Calculated properties

Task: estimate the hybrid DFT (HSE06) result for an O vacancy near the interface of orthorhombic Hf0.5Zr0.5O2(100) on amorphous Al2O3 (4.2 Å into the amorphous Al2O3 from interface 1, at a site bonded to 3 Al) (remark: one site in one model; not converged with the cell's size; a lower structure may be missing; this method missed its lab check).
Answer: (+2/0) charge transition level above the VBM of orthorhombic Hf0.5Zr0.5O2 3.72 eV, (+2/0) defect level below E_C of o-Hf0.5Zr0.5O2 1.85 eV, ε(+2/0) − E_VBM, a-Al2O3 3.23 eV and conduction band minimum of amorphous Al2O3 minus the (+2/0) charge transition level 2.20 eV

Task: estimate the LDA on r2SCAN+rVV10 geometries result for a freestanding Ga2O3 membrane with (100) faces and 6 cation layers, taken from the β polymorph (C2/m) (Miller indices for a 12.2 × 3.0 × 5.8 Å cell, 2×1 supercell, unpassivated, 2 Zn_Ga + 1 V_O per 35 Å² cell, dopants in the central layers) (remark: not checked against measurements).
Answer: solution energy (taking up wurtzite ZnO and giving off β-Ga2O3) 0.841 eV per Zn and absolute change on doping in the vacuum-level difference between the two faces 0.11 eV

Task: estimate the PBEsol on HSE06 geometries result for O on N's site next to O on N's site in wurtzite AlN (space group P63mc) (charge +1, spin 1/2, about Cs symmetry, nucleus: Al with 3 N at 1.88 to 1.91 Å and 1 O at 1.98 Å, 2.96 Å from the atom with the most spin, mean of 2 alike) (remark: this charge is never the stable one; the isotropic part lacks core polarization).
Answer: ²⁷Al isotropic hyperfine coupling constant 41.8 MHz and axial part b of the aluminum-27 hyperfine interaction (A∥ = A_iso + 2b) 6.77 MHz

Task: estimate the r2SCAN on HSE06 geometries result for a nearest-neighbor Li_{Ga}–Zr_{Ga} pair in monoclinic gallium(III) oxide (charge +1, spin 1, on the Ga site with 4 O at a mean 1.84 Å and the Ga site with 6 O at a mean 2.00 Å, about C1 symmetry, nucleus: Ga with 6 O at 1.93 to 2.06 Å, 2.01 Å from the atom with the most spin).
Answer: ⁶⁹Ga quadrupolar coupling constant C_Q 11.3 MHz and site spin magnetisation (Voronoi-cell integration) -0.008 electrons

Q: What does PBEsol + non-self-consistent spin-orbit coupling on rescaled r2SCAN geometries give for a free-standing (110) slab, 5.05 nm thick, of rhodium aluminide (RhAl) (space group No. 221) (24-atomic-layer-thick film)?
A: The N(E_F) is 0.250 states/(eV atom).

Q: What does rev-vdW-DF2 give for the band of the bend of CH bonded to two C and Ru (mixed with the C-C stretch of CH bonded to two C and Ru; the highest in wavenumber of 5 such; 2 modes per cell) at the reacting site before the step O-Ru(C5H5)* + H2O + H2O → O-Ru(OH)* + CpH + H2O (earlier: RuCp2 binds at O-H and loses Cp as CpH) on (101) surface of α-cristobalite SiO2 with 4.9 Q³ silanols/nm² (simulation cell of 1.6 nm²) (remark: such values missed their lab check in r2SCAN+rVV10)?
A: The intensity-weighted average harmonic wavenumber is 1377 1/cm.

Task: estimate the RPBE result for Si dangling bond back-bonded to two Si and one O near the HfO2/Si(001) interface (0.6 Å into the Si from interface 2, the lower (001) face of Si against HfO2, total charge 0, reaction: Si• + H2O → Si-OH + H) (remark: one path at one site in one model; the released atom ends up bonded, not free; more than one step, with one saddle converged; not checked against measurements).
Answer: reverse barrier 1.13 eV

Q: What does HSE06 on r2SCAN geometries give for interstitial Na at the C core of the vacancy-type Frank partial dislocation in silicon carbide (SiC) (space group No. 186) (4H polytype, b = 1/4[0001], ξ along ⟨11-20⟩, faulted (0001) plane, lowest-energy core among those searched, 12.3 Å line length per defect) (remark: not checked against measurements)?
A: The stable q (core site, E_F − E_V = E_g/2) is 0.00 e, the equilibrium charge state q in the bulk for E_F = E_VBM + E_g/2 is 1 e, the charge transition level ε(+2/+1) at the dislocation core, relative to the bulk VBM is 1.10 eV, the charge transition level ε(+1/0) at the dislocation core, relative to the bulk VBM is 1.49 eV and the charge transition level ε(0/-1) at the dislocation core, relative to the bulk VBM is 2.04 eV.

Task: estimate the r2SCAN on HSE06 geometries result for a nearest-neighbor Ga_{Mg}–H_{i} pair in magnesia (MgO) (space group No. 225) (charge -1, spin 1/2, about C3v symmetry, nucleus: O with 5 Mg at 1.94 to 2.24 Å and 1 H at 2.08 Å, 2.29 Å from the atom with the most spin, mean of 3 alike) (remark: this charge is never the stable one).
Answer: nuclear quadrupole coupling constant of ¹⁷O 2.05 MHz and site spin magnetisation (Voronoi-cell integration) 0.029 electrons

Q: What does hybrid DFT (HSE06) give for Ca on Y's site next to Ca on Y's site in cubic Y2O3 (space group Ia-3) (charge -1, spin 1/2, on the Y site with 6 O at a mean 2.28 Å and the Y site with 6 O at a mean 2.28 Å, about C1 symmetry, nucleus: Y with 6 O at 2.23 to 2.32 Å, 2.32 Å from the atom with the most spin) (remark: this charge is never the stable one)?
A: The site spin magnetisation (Voronoi-cell integration) is -0.009 electrons, the s-orbital spin population in the atom's PAW sphere is -0.002 electrons, the p-projected spin magnetization within the atom's PAW sphere is -0.006 electrons, the d-orbital spin population in the atom's PAW sphere is -0.011 electrons and the f-orbital spin population in the atom's PAW sphere is 0.001 electrons.

Task: estimate the DFT (r2SCAN) result for Ca diffusion via vacancies in dititanium nitride (Ti2N) (space group No. 136) (Ti-substitutional, in a pair with V_Ti, rich limits at Δμ_i = 0 or zero vacancy formation energy, whichever is reached first, without other compounds) (remark: this method missed its lab check; diffusion in real samples may be far faster).
Answer: E_a for diffusion, equilibrium c_v, Ti-rich 5.94 eV and E_a for diffusion, equilibrium c_v, N-rich 3.73 eV

Task: estimate the rev-vdW-DF2 result for the band of the up-and-down vibration of H bonded to three Mo (mixed with the in-plane vibration of H bonded to three Mo; the lower in wavenumber of 2 such; one mode per cell) at the reacting site after the step SiH3* → SiH2* + H* (earlier: SiH4 dissociates at its bond to H) on pristine Mo(110) (simulation cell of 1.1 nm²) (remark: not checked against measurements; the product may have lower forms).
Answer: absolute IR intensity A per cell (E-field perpendicular to the surface) 0.0 km/mol

Task: estimate the ωB97M-V//ωB97X-D3(BJ) result for the formation of Si(OCH2)(OCH3)3 and OH from Si(OCH3)4 and a free O atom via gas-phase abstraction.
Answer: Eckart tunneling correction factor for the highest transition state at 100 °C 1.6, Eckart tunneling correction factor for the highest transition state at 200 °C 1.4, Eckart tunneling correction factor for the highest transition state at 300 °C 1.3 and Eckart tunneling correction factor for the highest transition state at 400 °C 1.2

Q: What does hybrid DFT (HSE06) give for Te_{O} in corundum (aluminum oxide) (N↑ − N↓ equivalent to 0 μB at q = 0 and 1 μB at q = -1) (remark: one charge is never the lowest (negative U); one vibration describes it poorly; from an extrapolated curve; such barriers missed their lab check, and real ones can be far lower)?
A: The classical barrier to electron trapping by the defect in charge state 0, from configuration-coordinate curves is 0.72 eV and the E_b (Marcus), electron capture, q = 0 is 0.59 eV.

Task: estimate the binary-encounter-Bethe (BEB) theory on G0W0 levels//ωB97X-D3(BJ) result for gaseous Ta(NtBu)(NEt2)2 (name: (tert-butylimido)bis(diethylamido)tantalum) (remark: not checked against measurements).
Answer: total electron ionization cross section at 50 eV 47.7 Å², total electron ionization cross section at 70 eV 49.9 Å², total electron ionization cross section at 100 eV 48.2 Å², total electron ionization cross section at 200 eV 37.8 Å², total electron ionization cross section at 500 eV 21.9 Å² and total electron ionization cross section at 1000 eV 13.2 Å²

Task: estimate the DFT (r2SCAN) result for a nearest-neighbor Sc_{Hf}–H_{i} pair in hafnia (HfO2) (space group No. 29) (charge -2, C1 symmetry, local vibrational mode: the 2nd highest of 3).
Answer: Δω_harm (H→D at the defect) -383.7 1/cm and ratio of harmonic wavenumbers before and after replacing the H atom in the defect with deuterium 1.389

Q: What does HSE06 on r2SCAN+rVV10 geometries give for yttrium and niobium co-doped o-HfO2 (Pbcn), dopant contents 6.25% Y and 6.25% Nb of cation sites (lattice-matched to the polar phase's (001) plane under 0% biaxial strain, own minimum-energy orientation, cation disorder from a single Hf28Y2Nb2O64 SQS) (remark: not checked against measurements)?
A: The ΔE vs. polar Pca21 film is 5.3 meV per formula unit.

Q: What does DFT (r2SCAN) give for cobalt aluminide (CoAl) (space group No. 221) (under uniaxial strain perpendicular to (111), in-plane lattice parameters fixed) (remark: not checked against measurements; run without spin, though a magnetic state lies lower at the highest stress)?
A: The uniaxial-strain ideal strength σ_ideal at the first Cauchy stress maximum is 37.0 GPa, the engineering strain at the peak of the tensile stress–strain curve is 27 % and the ideal-strength-to-longitudinal-modulus ratio (σ_ideal/M) is 0.088.

Task: estimate the DFT (r2SCAN) result for Pt_{i} in cubic scandia (lowest-energy state along the hop path) (remark: a rival form or path lies close; not checked against measurements).
Answer: Ω_rel for q = +2 with E_F at the valence-band maximum 14.7 Å3 and charge-state +2 relaxation volume, Fermi level pinned to the conduction band edge 17.3 Å3

Q: What does hybrid DFT (HSE06) give for nitrogen on the oxygen site near the interface of a-Al2O3 on a-InGaZn4O7 (at a depth of 0.0 Å in amorphous Al2O3 from interface 1, with 2 Al and 2 Zn nearest neighbors) (remark: one site in one model; the glass itself may hold the carrier; a lower electronic state wasn't relaxed; includes a wider rearrangement of the stack; this method missed its lab check)?
A: The ε(+3/+2) − E_VBM, a-InGaZn4O7 is 0.66 eV, the conduction band minimum of amorphous InGaZn4O7 minus the (+3/+2) charge transition level is 1.82 eV, the ε(+3/+2) − E_VBM, a-Al2O3 is 0.51 eV and the conduction band minimum of amorphous Al2O3 minus the (+3/+2) charge transition level is 4.93 eV.

Task: estimate the RPBE result for Cl_Ti at the coincidence-site interface between C54 TiSi2(001) and TiN(111) terminated by N (one solute atom per 1.38 nm², matched at 7:19 surface cells, rotated by 4.2°, TiN strained by -3.1% and -3.6%, with a the shortest axis and c the longest) (remark: the same calculation in r2SCAN missed its lab check; an idealized interface, with no sites tried inside the TiN; the fracture surfaces are metastable; a lower, rearranged form isn't counted; may depend strongly on the coverage; the conductor would break within itself first).
Answer: Rice-Wang embrittlement energy per solute atom, signed negative for embrittlers and positive for cohesion enhancers, solute ending up on the TiSi2 fracture surface -4.55 eV

Q: What does rev-vdW-DF2//r2SCAN+rVV10 give for the reaction Hf* + 4 F* + 3 CH3SH(g) → Hf vacancy + HfF(SCH3)3(g) + 3 HF(g) at a top Hf atom (originally bonded to 6 F; already out on the surface, 6.3 Å from its lattice site) on fluorinated m-HfO2(-111), F areal density 18.3 × 10¹⁴ cm⁻² (on a reconstructed surface, cell area 1.31 nm²) (remark: r2SCAN+rVV10 missed its lab check on which materials etch; the surface has many rebuilt forms, and lower ones may exist; the surface is metastable, as it has a lower form)?
A: The overall energy of reaction per atom etched is 4.72 eV.

Task: estimate the DFT (r2SCAN) result for boron trapped by the gold vacancy in purple gold (AuAl2) (space group No. 225) (B uptake from B2H6 with H2 evolution, at a site bordered by 8 Al, counting the cost of creating the vacancy by moving one Au to its elemental phase) (remark: not checked against measurements).
Answer: heat of solution without zero-point correction 2.15 eV and heat of solution with zero-point correction 1.77 eV

Task: estimate the r2SCAN+rVV10 result for a short-circuited capacitor of tetragonal P4mm BaTiO3(001) with O-terminated IrO2(110) electrodes (11 cation planes thick, ending in TiO2, rutile IrO2 strained to fit the film, abrupt single-domain model, polarity named as it started, at the interface that the polarization points toward) (remark: not checked against measurements; the film didn't stay uniform, so its phase and any polarization are only the starting ones).
Answer: height of the first electrode layer above the film's outermost cations 1.63 Å, vertical buckling in the electrode's terminating layer at the interface 0.09 Å, total Bader charge in the interface-side half of the electrode slab -0.96 e/nm², ⟨q_Bader⟩ of the film's outermost O atoms -1.13 e and max. height of film O above the film's terminating cation layer 0.83 Å

Task: estimate the LAK + Landauer transport result for Si at the Σ11 (332)[1-10] STGB in fcc Al (substituted for Al, areal solute concentration 0.89 atoms/nm²) (remark: the same calculation in r2SCAN missed its lab check on pure metals' clean boundaries; may not be converged).
Answer: additional specific resistance due to the solute -0.003 fΩ m², resistance–area product (RA) 0.378 fΩ m², average electron reflection coefficient 33.9 % and specific Landauer conductance (per unit area) 0.8986 ×10¹⁵ S/m²

Q: What does r2SCAN+rVV10 give for Si(111) (top Si atoms each bonded to one OH) after replacing 0.9 OH/nm² with Cl (cell area 1.15 nm²) (remark: this method missed its lab check on level shifts)?
A: The vacuum potential energy step change from the unmodified surface, relative to the deep-slab potential is 0.24 eV.

Q: What does ωB97M-V//ωB97X-D3(BJ) give for gaseous GeCl3(NiPr2) (name: trichloro(diisopropylamino)germane) (remark: not checked against measurements; the ion is at best metastable)?
A: The adiabatic ionization potential is 8.11 eV.

Task: estimate the TASK result for oxygen vacancy near the HfO2/Ge(001) interface (0.2 Å into the amorphous HfO2 from interface 2, the lower (001) face of Ge against HfO2, at a site bonded to 2 Ge + 1 Hf) (remark: one site in one model; one charge is only metastable; includes a wider rearrangement of the stack; a lower structure may be missing; the same calculation in HSE06 missed its lab check).
Answer: E_t − E_v (+2/0), Ge -0.73 eV

Q: What does DFT (r2SCAN) give for oxygen vacancy near the Al2O3/Ge(001) interface (6.0 Å into the amorphous Al2O3 from interface 2, the lower (001) face of Ge against Al2O3, at a site bonded to 3 Al, Fermi level at the VBM of Ge, against O2 molecules) (remark: one site in one model; not checked against measurements)?
A: The E_form(q = 0) is 6.87 eV.

Q: What does DD-RSH-CAM give for Ir on Al's site in AlSb (space group F-43m)?
A: The d_NN(Ir–Sb) at q = +2 is 2.56 Å, the off-centre displacement of the Ir atom at charge +2 is 0.09 Å, the d_NN(Ir–Sb) at q = +1 is 2.57 Å, the off-centre displacement of the Ir atom at charge +1 is 0.03 Å, the d_NN(Ir–Sb) at q = 0 is 2.54 Å and the off-centre displacement of the Ir atom at charge 0 is 0.26 Å.

Task: estimate the LAK on r2SCAN geometries result for GaAs (F-43m) with Zr on 6.25% of the Ga sites (1.4×10²¹ cm⁻³) (periodic array of neutral dopants, at the undoped r2SCAN lattice, no spin-orbit coupling) (remark: not checked against measurements).
Answer: calculated Δ(E_C − E_V) on doping for the host-like band edges 0.320 eV

Q: What does DFT (r2SCAN) give for an O atom (bonded to 2 In and 1 Ga; 3.51 Å from the defect) at an O vacancy with one H 2.3 Å away (charge -1; as H on metal; the missing O was bonded to 1 In and 2 Ga; the metals nearest to the vacant site are Ga at 1.7 Å, In at 1.7 Å, Ga at 2.2 Å, Zn at 3.2 Å and In at 3.2 Å) in amorphous mixed oxide of indium, gallium and zinc in the atomic proportions 2:1:1 (remark: not checked against measurements; a learned potential made the glass; it may ionize in a larger cell; metals trap two of the electrons, and in HSE06 such forms are almost never as stable as charge +1; without the cell's charged background, about 0.2 eV higher per unit of positive charge; with the core hole its sign may differ)?
A: The initial-state contribution to the O 1s binding energy shift from the average over O atoms in the defect-free film is 0.28 eV and the initial-state contribution to the O 1s binding energy shift, referenced to the same atom with no defect present is -0.10 eV.